* clean monoclinic HfO2(001) slab, Cl atom (bonded to 2 Hf of the surface) of reacted AlCl3 (split into AlCl2 (on Hf and O) and Cl (on Hf)), coverage 0.95 × 10¹⁴ cm⁻²: HSE06 ΔSCF on r2SCAN+rVV10 geometries (remark: its lab check passed, but had no case like this; the surface is metastable, as it has a lower form; other products may be lower) core-level Cl 2p3/2 binding energy (from the vacuum level of the adsorbate-free surface, calibrated to one measured line) 204.86 eV
* Ir(111)-(2×2) with 0.25 ML of O in fcc sites, Cl atom (in Cl4Mo; bonded to Mo) of reacted MoCl5 (split into Cl4Mo (on Ir and O) and Cl (on Ir)), coverage 0.98 × 10¹⁴ cm⁻²: RPBE ΔSCF on r2SCAN+rVV10 geometries (remark: its lab check passed, but had no case like this; other products may be lower) core-level Cl 2p3/2 binding energy (from the Fermi level, calibrated to one measured line) 197.45 eV
* bare Co(0001), Cl atom (in Cl3Ti; bonded to Ti, and to Co of the surface; one of 3 alike) of the adsorbed product of the step TiCl4 → TiCl3* + Cl*, coverage 1.19 per nm²: RPBE ΔSCF on r2SCAN+rVV10 geometries (remark: its lab check passed, but had no case like this; the product may have lower forms) core-level Cl 2p3/2 binding energy (from the Fermi level, calibrated to one measured line) 198.73 eV